Computed values

Compound; Space group; Method; Polycrystalline transverse sound velocity [km/s]; Debye temperature from elastic constants [K]; observed
monoclinic NiAuAg₆In₄; #8; PET-OMat-S (machine-learned potential); 1.335; 169.2; -
HfSnSe2S2; P1; MACE-MPA-0 (machine-learned potential); 1.690; 199.9; -
Mg2Zn5CdO8; P1; MACE-MPA-0 (machine-learned potential); 2.676; 383.1; -
monoclinic Y₂TaNbO₈; #3; MACE-MPA-0 (machine-learned potential); 3.123; 445.3; -
orthorhombic TiMoP₂; #44; DFT-PBEsol; 4.318; 587.7; -
tetragonal K₅SrCaP₃; #119; DFT-PBE; 2.463; 253.3; -
cubic Co₄Al₃Ga; #229; PET-OMat-S (machine-learned potential); 3.631; 530.9; -
CsKBi2O6; Fm-3m; PBE+D3(BJ); 3.042; 390.5; -
cubic NaAg₃Li₄S₄; #215; PET-OMAD-S (machine-learned potential); 2.070; 266.5; -
monoclinic InAlGa₂O₆; #8; SevenNet-0 (machine-learned potential); 3.237; 479.0; -
monoclinic magnesium metasilicate (MgSiO₃); #12; DFT-PBEsol; 5.047; 773.0; "MgSiO3 (enstatite, Pbca): Debye temperature = 731 K (298 K, from elastic constants, from room-temperature elastic moduli); MgSiO3 (perovskite, Pnma): transverse speed of sound = 6.69 km/s (298 K)"
trigonal CsScMoWO₈; #156; DFT-PBE; 1.980; 236.4; -
monoclinic Cd₆TeSSe₄; #8; Stillinger-Weber (force field); 2.298; 250.0; -
triclinic Mg₄Si₃GeN₈; #1; PET-MAD-S 1.6 (machine-learned potential); 5.494; 818.3; -
GaIn2P2As; Cm; MACE-MPA-0 (machine-learned potential); 2.474; 279.4; -
cubic Ga₄SbP₃; #215; PBE+D3; 3.124; 364.0; -